Simulation summary

compound  case  theory  remark  initial-state contribution to the F 1s core-level shift relative to F bonded to S in gas-phase SF$_{6}$ [eV]
bare hexagonal La2O3(0001)  F atom (bonded to 2 La of the surface) of reacted SF6 (split into F4S (on La) and 2 × F (on La)), coverage 0.83 per nm²  r2SCAN ΔSCF on r2SCAN+rVV10 geometries  not checked against measurements; other products may be lower  -3.59